According to DD-RSH-CAM, La_Ga in zinc-blende gallium antimonide (remark: a charge may not be stable) has a most positive stable charge state of 2 e and a lowest stable defect charge state of 0.00 e.
According to LAK on r2SCAN geometries, an O atom (bonded to 2 In and 2 Zn; 3.53 Å from the defect) at an O vacancy (charge 0; the missing O was bonded to 2 In, 1 Ga and 1 Zn; nearest metals Ga at 1.6 Å, Zn at 1.7 Å, In at 2.5 Å, In at 3.2 Å and Ga at 3.8 Å) in amorphous InGaZnO4 of low density (5.24 g/cm³) (remark: such values missed their lab check; a learned potential made the glass) has an oxygen-17 quadrupolar coupling C_Q of 1.08 MHz.
According to B2GP-PLYP-D3(BJ)//ωB97X-D3(BJ), dissociative electron attachment to gas-phase CrO₂(OH)₂ yielding O⁻ and CrO(OH)₂ (remark: not checked against measurements; the double hybrid and the other functionals disagree; spin-contaminated) has a reaction threshold energy from thermochemistry at 0 K of 4.64 eV.
According to r2SCAN + T-matrix, a vacancy on O's site in beta-gallium oxide (C2/m, no. 12) (O site (CN = 3, two octahedral Ga neighbors), charge state 0) (remark: not checked against measurements; a lower structure may have been missed; this charge state may not be the stable one) has a phonon frequency at the scattering resonance of 1.4 THz.
At the ωB97X-D3(BJ) level, the transition state for the gas-phase reaction of HfCl₄ with Si(OCH₃)(OSiH₃)₃ to give Hf(OSi(OSiH₃)₃)Cl₃ and CH₃Cl (singlet path; second reactant: a molecular model of a methoxy group; surface modeled: silica) (remark: another of the model's groups binds in the highest saddle, which may lie too low) shows an abs(ν_imag) of 579 1/cm, a length of the additional Hf-O bond between the two reactants of 2.32 Å, a Mayer bond order of the extra hafnium–oxygen bond connecting the two reactant fragments of 0.29 and a total Hirshfeld charge of the reactant 1 fragment of -0.22 e.
At the harmonic transition-state theory on RPBE//rev-vdW-DF2 level, the reaction Ti(CH3CH(CH3)O)4* → Ti(CH3CH(CH3)O)3(CH3C(CH3)O)* + H* on Si-terminated C54-TiSi2(111) (remark: DFT didn't follow the whole path) shows a 300 °C reverse rate constant per site at unit coverages, log10(k/s⁻¹) of 8.1 and a log10 of the reactive sticking coefficient at 300 °C of -25.0.
At the rev-vdW-DF2 level, Al(CH₃CH(CH₂)CH₃)Cl bound to the Al termination of RuAl(100) (remark: this method missed its lab check) shows a reaction energy to form it from solid aluminum and gaseous CH₄, HCl and H₂ of 0.46 eV.
At the PBEsol level, Li and Nb co-doped wurtzite GaN (8.33% and 8.33% of cation sites, respectively) (cell and ions relaxed to zero stress, single Ga₄₀Li₄Nb₄N₄₈ SQS cell) (remark: not checked against measurements) shows a lattice parameter a of 3.222 Å and a c lattice parameter of 5.176 Å.
According to r2SCAN+rVV10, the reaction Hf-O + H2O → Hf-OH + H-O of one molecule with one Hf-O bond in HfO₂ glass (one representative scissile bond (2.21 Å), attacked Hf centre bound to 6 O, leaving-group O bound to 4 Hf at 92°, 97° and 121° to the scissile bond) (remark: not checked against measurements; a learned potential made the glass; other bonds change too; the search is unsure in glasses with a metal) has an energy of the pre-reaction complex relative to the gas-phase molecule and the bare glass of 0.85 eV.
According to PBEsol (partly with r2SCAN force constants) + T-matrix and Boltzmann transport, Sn_Si in beta-silicon nitride (defect charge q = 0, n_def = 1 × 10^20 cm^-3, orientation-averaged) (remark: the same calculation in r2SCAN missed its lab check; may not be converged in the phonon mesh; this method makes the pure crystal's conductivity far too high) has an increase in inverse thermal conductivity at 300 K of 11 m K/kW.
According to PBEsol ΔSCF on HSE06 geometries, an O atom (bonded to 1 Zn at 1.96 Å and 2 Hf at 2.05 to 2.24 Å; 0.1 Å into the amorphous InGaZn4O7 from the interface) in a stack of amorphous HfO2 on amorphous InGaZn4O7 (remark: atoms' shifts narrowly missed their lab check; one small model of the interface) has an O 1s binding energy shift relative to the average inside the amorphous InGaZn₄O₇ of -0.71 eV, an initial-state contribution to the O 1s core-level shift relative to the mean line inside the amorphous InGaZn₄O₇ of -0.82 eV and a final-state screening component of the O 1s XPS shift from the mean line in the bulk-like region of the amorphous InGaZn₄O₇ of 0.11 eV.
At the PBEsol (partly with r2SCAN force constants) + T-matrix and Boltzmann transport level, Cl_As in cubic gallium arsenide (uncharged defect, chlorine relaxed away from the ideal site) (remark: the same calculation in r2SCAN missed its lab check; rough, as an atom is too loosely held to be harmonic) shows a threshold defect concentration (10% decrease in lattice thermal conductivity κ_lat, 300 K) of 2.1e+18 per cm³ and a threshold defect concentration (50% decrease in lattice thermal conductivity κ_lat, 300 K) of 3.6e+19 per cm³.
According to r2SCAN+rVV10 on r2SCAN geometries, an extra Cu atom in amorphous SiO2 of low density (charge -1, Fermi level at mid-gap, mean over cells' lowest sites) (remark: not checked against measurements; the glass is a bond-switching model) has a dissolution energy relative to bulk Cu of 4.52 eV and a solution energy relative to a free Cu atom of 0.39 eV.
At the r2SCAN ΔSCF on r2SCAN+rVV10 geometries level, a Cl atom (in Cl2HHfO; bonded to Hf) of the adsorbed product of the step O-HfCl3* + H2O → O-HfCl2(OH)* + HCl (earlier: HfCl4 binds at O-H and loses Cl as HCl) on hydroxyl-covered monoclinic ZrO₂(1̄11) with a bridging OH density of 4.5 × 10¹⁴ cm⁻² (coverage = 0.75/nm2) (remark: not checked against measurements; the product may have lower forms) shows a ΔEB(Cl 2p3/2) relative to Hf-bonded Cl in HfCl₄ gas of -3.02 eV, an initial-state contribution to the Cl 2p3/2 core-level shift relative to Cl bonded to Hf in gas-phase HfCl₄ of -2.07 eV and a Cl 2p3/2 core-level shift minus its initial-state part, relative to Cl bonded to Hf in gas-phase HfCl₄ of -0.95 eV.
According to r2SCAN+rVV10, the reaction O-H* + MoO2Cl2 → O-MoO2Cl* + HCl at a full inhibitor layer of bis(dimethylamino)dimethylsilane (bound by SiMe2(NMe2)2 + H* → SiC4H12N* + C2H7N; 2.0 per nm²) on amorphous TiO₂ with 4.1 OH/nm² (1.46 nm² surface unit cell) (remark: not checked against measurements; one patch of a glass that a learned potential made) has an energy of the transition state with respect to the separated reactants of 0.02 eV, a reaction barrier from the adsorbed state of 1.22 eV, an inhibitor-induced shift in transition-state energy (inhibited minus uninhibited surface, each at its best site) of 0.89 eV, an E(adsorbed products) − E(separated reactants) of -0.43 eV and an energy of the separated products relative to the separated reactants of -0.11 eV.
At the PBEsol + defect scattering theory level, Hf_Mo in tetragonal molybdenum disilicide (I4/mmm, no. 139) (remark: not checked against measurements; only the initial slope, as a whole at.% may add far less; may not be converged with the cell's size) shows an orientationally averaged specific residual resistivity (dilute limit) of 86.7 μΩ cm per at.%.
At the r2SCAN+rVV10 level, the reaction H* + H* → H2(g) (recombinative desorption) at two bonded surface atoms (Ga-H and N-H) on otherwise clean GaN(10-10) (1.32 nm² cell) shows a ZPE contribution to the activation energy of -0.15 eV and a ΔE_ZPE of the reaction, with the products at infinite separation of -0.24 eV.
According to HSE06, interstitial H near the interface of ZrO₂/SiO₂ on Si(001) (6.5 Å into the Si from interface 1, the upper (001) face of Si against SiO2, bonded to 2 Si at charge +1, bonded to 1 Si at charge -1, Fermi level at the VBM of Si, against H2 molecules) (remark: one site in one model; its depth differs with its charge; not checked against measurements) has a formation energy of the +1 charge state of 0.82 eV.
At the r2SCAN+rVV10 level, substrate-free 1L 2H-WSe₂ with one Li adatom (remark: depends on the cell's size; a carrier spreads over the cell; not checked against measurements) shows a zero-charge defect formation energy, bcc lithium metal reservoir of 0.32 eV.
At the r²SCAN level, a Zn atom (bonded to 5 O; to 4 O without the defect; 3.73 Å from the defect) at interstitial H (charge -1; as a hydroxyl; nearest metals Ga at 2.5 Å, Ga at 2.6 Å, In at 2.7 Å, In at 2.7 Å and In at 2.8 Å) in a-In–Ga–Zn–O with cation ratio In:Ga:Zn = 2:1:1 (remark: not checked against measurements; a learned potential made the glass; metals trap two of the electrons, and in HSE06 such forms are almost never as stable as charge +1; includes a lasting rearrangement of the glass; without the cell's charged background, about 0.2 eV higher per unit of positive charge; with the core hole its sign may differ) shows a ΔEB(Zn 1s, initial state) with respect to the pristine-film Zn average of 0.03 eV and a defect-induced initial-state shift in the Zn 1s binding energy of the same atom of -0.13 eV.
According to HSE06 (relaxed in HSE06), fluorine substituting for oxygen in amorphous indium gallium zinc oxide (In:Ga:Zn = 4:1:1) (O site with Ga–O = 1.82 Å and In–O = 2.11, 2.17 Å before defect formation) (remark: a learned potential made the glass; not checked against measurements; one site in one model) has a (+/−) charge transition level below the CBM of -1.45 eV.
According to harmonic transition-state theory on RPBE//rev-vdW-DF2, the reaction cyclo[C(CH2CH3)CH2CH2CH2CH2]* → cyclo[C(CH2CH3)CH2CH2CH2CH]* + H* on Rh(211) has a lg(k_fwd/s⁻¹) at 200 °C of 12.9, a lg(k_fwd/s⁻¹) at 300 °C of 12.9, a lg(k_fwd/s⁻¹) at 400 °C of 13.0 and a 300 °C reverse rate constant per site at unit coverages, log10(k/s⁻¹) of 6.6.
At the scalar-relativistic r2SCAN level, a two-atom system of uncharged N and Na in free space (for the lowest state found, signed by the polarity of the sodium end) shows an electric dipole moment at an internuclear distance of 0.7 Å of 6.73 D, an electric dipole moment at an internuclear distance of 0.8 Å of 6.64 D, an electric dipole moment at an internuclear distance of 0.9 Å of 6.53 D, an electric dipole moment at an internuclear distance of 1 Å of 6.35 D, an electric dipole moment at an internuclear distance of 1.1 Å of 6.13 D and an electric dipole moment at an internuclear distance of 1.2 Å of 5.94 D.
According to LDA, KTaO₃ crystallized as a defect pyrochlore (cell relaxed at zero pressure) (remark: not checked against measurements; the defect-pyrochlore cell's phonons weren't tested) has an E_rel (perovskite reference) of 344.3 meV per formula unit.
According to harmonic transition-state theory on rev-vdW-DF2, *CH₂NH₂ → *CH₂NH + *H on Al₃Ta(110) (Al-terminated) (remark: this method missed its lab check on barriers) has a lg(k_fwd/s⁻¹) at 200 °C of 3.2, a lg(k_fwd/s⁻¹) at 300 °C of 4.9, a lg(k_fwd/s⁻¹) at 400 °C of 6.1 and a 300 °C reverse rate constant per site at unit coverages, log10(k/s⁻¹) of 9.0.
At the r2SCAN+rVV10 with PBEsol's Born charges and ε∞ level, a rutile TiO₂ supercell (8 formula units) with 1 Si substituting for Ti (commensurately strained (101) thin film on MoO₂, film space group P1, ideal rutile frame, monodomain, mechanically clamped (constant strain), 0 K) (remark: this method missed its lab check; the cell is polar, so this may be a frozen ferroelectric's response; r2SCAN+rVV10 missed a lab check of how strain shifts anatase's soft mode; undoped rutile TiO2 comes out much too soft) shows an out-of-plane induced polarization at 1 MV/cm (softer sense) of 5.06 μC/cm2 and an energy-storage density W at 1 MV/cm normal to the film in the softer sense of 2.54 J/cm³.
At the r²SCAN level, Sc on Si's site next to interstitial C in 4H-SiC (P63mc) (4H polytype, charge -2, Cs symmetry, local vibrational mode: the highest of 3, mainly a stretch of C-C) shows a harmonic vibrational frequency shift on substituting ¹³C for the defect's ¹²C of -27.3 1/cm and a harmonic isotopic shift Δν relative to ¹²C on ¹³C labeling of a single site 1.38 Å from the C of the defect of -27.8 1/cm.
According to TASK on r2SCAN geometries, crystalline InAs (F-43m) containing 6.25 C_As impurities per hundred As sites (1.1×10²¹ cm⁻³) (neutral dopants in a periodic supercell, lattice constants fixed at the undoped r2SCAN+rVV10 values, without SOC) (remark: not checked against measurements) has a hole–dopant scattering potential (rms matrix element × cell volume) for states 0.73 Å⁻¹ apart and 0.26 eV from the band edge of 18 eV Å³.
According to PBE0-D3(BJ), the gas-phase reaction Pb(NEtMe)4 → PbH(NEtMe)3 + MeN=CHMe (remark: not checked against measurements) has a reaction enthalpy ΔHr at T = 298 K of 59.8 kJ/mol and a reaction entropy change at 298 K, 1 bar of 187 J/(mol K).
At the DD-PBE0 on HSE06 geometries level, Mo_Si in diamond cubic silicon (charge 0, spin 1, about Td symmetry, nucleus: Mo with 4 Si at 2.44 to 2.45 Å, part of the defect and with the most spin) (remark: transition-metal guests' couplings missed their lab check; the orbital term is left out, and may be large) shows an isotropic ⁹⁵Mo hyperfine coupling a of 27.0 MHz and an axial ⁹⁵Mo hyperfine coupling b (A∥ = a + 2b) of 0.00 MHz.
According to rev-vdW-DF2//r2SCAN+rVV10, the removal of one surface atom as SiF4(g) on α-quartz SiO₂(0001) with a geminal silanol density of 9.7 nm⁻², after 9.7 nm⁻² of surface OH was swapped for F (surface unit cell of 1.44 nm²) (remark: not checked against measurements; an upper bound) has a removal energy at the easiest site found, with any ligands taken from the surface of 5.58 eV.
According to ωB97X-D3(BJ), gaseous FeCpH(CO)⁻ (doublet, anion of: carbonyl(cyclopentadienyl)hydridoiron) has a net Hirshfeld charge on the Fe atom of -0.10 e, a cyclopentadienyl Hirshfeld charge q(Cp) of -0.40 e, a Hirshfeld atomic charge of the terminal H on the Fe centre of -0.16 e, a Hirshfeld charge on the CO ligand of -0.33 e, a Hirshfeld spin population ρ_spin(Fe) of 1.13 and a Hirshfeld α − β electron population of the cyclopentadienyl ligand of 0.02.